Q: What does r2SCAN on HSE06 geometries give for a B antisite on the N site adjacent to Mg substituting for B in hexagonal boron nitride (at the measured lattice, charge 0, spin 1/2, about C1 symmetry, nucleus: N with 3 B at 1.42 to 1.47 Å, 2.72 Å from the atom with the most spin)?
A: The ¹⁴N nuclear quadrupole coupling constant is 0.58 MHz and the Voronoi spin population of the atom is 0.033 electrons.